Computed values

Task: estimate the r²SCAN result for Y3CrC3 (No. 63).
Answer: V_zz(Cr) 8.86 ×10²¹ V/m², η_Q(Cr) 0.83, Cr NQCC (absolute value) 32.1 MHz and highest ν_NQR(Cr) 17.8 MHz

Q: What does r²SCAN give for Ba3YIn4 (No. 123)?
A: The minimum In–In interatomic distance is 3.21 Å, the NN Y–In separation is 3.29 Å and the NN Ba–In separation is 3.64 Å.

Q: What does r²SCAN give for AlNbO4 (No. 216)?
A: The mean atomic volume is 23.6 Å^3/atom.

Q: What does r²SCAN+rVV10 shifted to the HSE06 gap give for Tl2Ba(SeO3)2 (No. 166)?
A: The long-wavelength limit of the optical refractive index n_∞ is 1.73, the electronic contribution to the dielectric constant is 2.98, the refractive index at a wavelength of 589 nm is 1.76, the zero-frequency electronic birefringence Δn(0) is 0.065, the Δn(589 nm) is 0.067 and the V-number is 27.